First-principles data

| crystal | space group | method | mean density of states in a window of roughly ±0.2 eV centred on EF [states/eV per atom] |
|---|---|---|---|
| tantalum monocarbide (TaC) | P6_3/mmc | RPBE | 0.435 |